Computed values

We ran DD-r²SCAN on Vac_Al in θ-Al2O3 (Al site with O coordination number 4 and average bond distance 1.77 Å, supercell moment 2 μB for charge -1, 1 μB for charge -2, metastable atomic arrangement for charge -1) (remark: such values missed their lab check) and found that its PL band width W(0 K) for electron capture by the -1 state is 0.82 eV and its luminescence band width at 0 K for capture of a hole by the defect with charge -2 is 0.76 eV. When Ta_i in GaN (total spin moment of 0 μB in the +5 charge state and 1 μB in the +4 charge state) is calculated with HSE06 (remark: the same atoms are lower as another defect; an unsure charge correction; such values missed their lab check), the PL band width W(0 K) for electron capture by the +5 state is 0.41 eV.